DFT results

Task: estimate the RPBE result for a supported Ir_4 cluster on bare ZrN(100) (not reacted with the substrate) (remark: the same calculation in r2SCAN+rVV10 missed its lab check; the program warned about an electronic state).
Answer: energy of the heaped or upright form less the flat-lying form -1.17 eV

Q: What does r2SCAN+rVV10 give for a supported Nb_4 cluster on a single layer of WSe$_2$ (not reacted with the substrate) (remark: this method missed its lab check)?
A: The energy of the heaped or upright form less the flat-lying form is -0.18 eV.

Q: What does rev-vdW-DF2 give for a 6-atom Co cluster on bare β-Si3N4(0001) (unreacted with the surface) (remark: the same calculation in r2SCAN+rVV10 missed its lab check; an atom lies within the surface; the surface is metastable, as it has a lower form)?
A: The energy of the heaped or upright form less the flat-lying form is 0.99 eV.

Task: estimate the r2SCAN+rVV10 result for Rh3 adsorbed on single-layer 1T-PtSe$_2$ (not reacted with the substrate) (remark: this method missed its lab check; rests on an intact structure that is metastable against reacting with the surface; the flat form isn't level).
Answer: energy of the heaped or upright form less the flat-lying form 0.29 eV

Q: What does r2SCAN+rVV10 give for 6-atom Ir cluster on CH$_3$-covered Si(111) with full coverage of one CH$_3$ on each top-layer Si atom (not reacted with the substrate) (remark: this method missed its lab check; may include a change of the surface itself; a larger cell may hold a lower, longer shape; rests on an intact structure that is metastable against reacting with the surface; the flat form isn't level)?
A: The energy of the heaped or upright form less the flat-lying form is -0.90 eV.

Task: estimate the r2SCAN+rVV10 result for a 5-atom Mo cluster on TiN(111) terminated by a complete O layer at the positions of the next N layer (not reacted with the substrate) (remark: this method missed its lab check; the program warned about an electronic state; an idealized termination).
Answer: energy of the heaped or upright form less the flat-lying form -0.70 eV

Q: What does RPBE give for Mo4 cluster on Pt(111) (not reacted with the substrate) (remark: the same calculation in r2SCAN+rVV10 missed its lab check)?
A: The energy of the heaped or upright form less the flat-lying form is 1.13 eV.

Q: What does r2SCAN+rVV10 give for Bi4 cluster adsorbed on clean alpha-Al$_2$O$_3$(0001) (not reacted with the substrate) (remark: this method missed its lab check; the flat form isn't level)?
A: The energy of the heaped or upright form less the flat-lying form is -0.49 eV.

Q: What does r2SCAN+rVV10 give for a 3-atom Mo cluster on hydroxylated monoclinic HfO2(-111), with 2.3 terminal OH and 2.3 bridging OH per nm² (not reacted with the substrate) (remark: this method missed its lab check; may include a change of the surface itself)?
A: The energy of the heaped or upright form less the flat-lying form is 0.63 eV.

Task: estimate the DFT (PBEsol) result for a 6-atom Ni cluster on θ-TaN(0001), with a full layer of NH in the places of the next N (unreacted with the surface) (remark: the same calculation in r2SCAN+rVV10 missed its lab check; a lower flat form between the capping groups may have been missed; a larger cell may hold a lower, longer shape; rests on an intact structure that is metastable against reacting with the surface; the program warned about an electronic state; an idealized termination).
Answer: energy of the heaped or upright form less the flat-lying form -3.37 eV

Q: What does DFT (PBEsol) give for Ru6 adsorbed on single-layer 1T-SnS$_2$ (not reacted with the substrate) (remark: the same calculation in r2SCAN+rVV10 missed its lab check; a larger cell may hold a lower, longer shape; rests on an intact structure that is metastable against reacting with the surface; its magnetic state differs between methods; the flat form isn't level)?
A: The energy of the heaped or upright form less the flat-lying form is -0.20 eV.

Task: estimate the r2SCAN+rVV10 result for a 6-atom Ag cluster on monolayer h-BN (unreacted with the surface) (remark: this method missed its lab check).
Answer: energy of the heaped or upright form less the flat-lying form 0.11 eV

Q: What does r2SCAN+rVV10 give for a 6-atom Fe cluster on W(110) (unreacted with the surface) (remark: this method missed its lab check)?
A: The energy of the heaped or upright form less the flat-lying form is 1.24 eV.

Q: What does r2SCAN+rVV10 give for a supported Mo_4 cluster on bare NiAl(110) (not reacted with the substrate) (remark: this method missed its lab check)?
A: The energy of the heaped or upright form less the flat-lying form is 1.77 eV.

Q: What does DFT (PBEsol) give for an Rh cluster (n = 4) deposited on α-cristobalite SiO$_2$(101) with 4.9 Q³ (single) silanols per nm² (not reacted with the substrate) (remark: the same calculation in r2SCAN+rVV10 missed its lab check; may include a change of the surface itself; rests on an intact structure that is metastable against reacting with the surface)?
A: The energy of the heaped or upright form less the flat-lying form is -0.61 eV.

Task: estimate the r2SCAN+rVV10 result for a 2-atom Ru cluster on graphene (unreacted with the surface) (remark: this method missed its lab check).
Answer: energy of the heaped or upright form less the flat-lying form 0.25 eV

Q: What does r2SCAN+rVV10 give for a supported Ag_3 cluster on bare GaAs(110) (not reacted with the substrate) (remark: this method missed its lab check; the program warned about an electronic state)?
A: The energy of the heaped or upright form less the flat-lying form is 1.20 eV.

Q: What does DFT (PBEsol) give for Cu3 cluster on Cu(111) (not reacted with the substrate) (remark: the same calculation in r2SCAN+rVV10 missed its lab check)?
A: The energy of the heaped or upright form less the flat-lying form is 1.12 eV.

Q: What does rev-vdW-DF2 give for ZnO(10$\bar{1}$0)-supported Au_6 (clean surface, wurtzite phase) (not reacted with the substrate) (remark: the same calculation in r2SCAN+rVV10 missed its lab check; a larger cell may hold a lower, longer shape)?
A: The energy of the heaped or upright form less the flat-lying form is -0.12 eV.

Task: estimate the r2SCAN+rVV10 result for a 3-atom Au cluster on Mo(110) (unreacted with the surface) (remark: this method missed its lab check).
Answer: energy of the heaped or upright form less the flat-lying form 1.35 eV

Q: What does rev-vdW-DF2 give for a supported Al_6 cluster on bare GaN(10$\bar{1}$0) (not reacted with the substrate) (remark: the same calculation in r2SCAN+rVV10 missed its lab check; a larger cell may hold a lower, longer shape; the flat form isn't level)?
A: The energy of the heaped or upright form less the flat-lying form is 0.94 eV.

Task: estimate the RPBE result for Sb6 cluster on Ru(0001) (not reacted with the substrate) (remark: the same calculation in r2SCAN+rVV10 missed its lab check; a larger cell may hold a lower, longer shape).
Answer: energy of the heaped or upright form less the flat-lying form 2.74 eV

Task: estimate the rev-vdW-DF2 result for a supported Ir_4 cluster on a single layer of MoSe$_2$ (not reacted with the substrate) (remark: the same calculation in r2SCAN+rVV10 missed its lab check).
Answer: energy of the heaped or upright form less the flat-lying form -0.96 eV

Q: What does DFT (PBEsol) give for a supported Pt_5 cluster on a single layer of MoS$_2$ (not reacted with the substrate) (remark: the same calculation in r2SCAN+rVV10 missed its lab check)?
A: The energy of the heaped or upright form less the flat-lying form is -1.16 eV.